First-principles data

cubic AsB in F-43m, Sc_B defect; HSE06 (remark: less sure for a partly filled d or f shell); donor level (+1/0) above E_v: 0.18 eV; donor level (+1/0) below E_c: 1.65 eV